DFT results

Compound; System; Method; Remark; (+3/+1) charge transition level above the VBM of 4H-SiC [eV]; (+1/0) charge transition level above the VBM of 4H-SiC [eV]
C vacancy with added H near the interface of nitrided SiO2 on the polar faces of 4H-SiC; 3.8 Å into the 4H-SiC from interface 1, the Si face, (0001), of 4H-SiC against nitrided SiO2; TASK; "one site in one model; the same calculation in HSE06 missed its lab check"; 0.36; 1.68